compound & space group & theory & shear elastic modulus [GPa] & tensile modulus [GPa] & Poisson's ratio & volumetric mass density [g/cm3] & bulk modulus [GPa] & universal elastic anisotropy index & expt. \\
\hline
Y$_{2}$ScMg$_{3}$ & P4/mmm & r²SCAN & 27.5 & 68.9 & 0.25 & 3.12 & 46.6 & 2.9 & - \\
TaNb$_{3}$Ga$_{2}$ & Cmmm & r²SCAN & 53.3 & 145 & 0.36 & 9.81 & 173 & 6.1 & - \\
TaNb5Ru4 & C2/m & r²SCAN & 84.5 & 227 & 0.34 & 10.8 & 240 & 0.06 & - \\
monoclinic Mo$_{8}$O$_{23}$ & P2/c & r2SCAN+U & 47.8 & 123 & 0.29 & 4.24 & 85.0 & 0.65 & - \\
Mg$_{2}$Ni$_{3}$Sn & R$\bar{3}$m & r²SCAN & 59.4 & 152 & 0.28 & 6.34 & 116 & 0.38 & - \\
MgGa$_{2}$Te$_{2}$Se$_{2}$ & P1 & r2SCAN+rVV10 & 18.8 & 47.9 & 0.27 & 4.80 & 34.6 & 1.4 & - \\
CsClO3 & R3m & r²SCAN & 9.7 & 24.7 & 0.27 & 3.66 & 17.4 & 0.43 & density = 3.57 g/cm³ (hexagonal, 298 K) \\
Y$_{6}$PtSe$_{3}$S$_{2}$ & C2/m & r²SCAN & 44.2 & 112 & 0.27 & 6.11 & 79.9 & 0.93 & - \\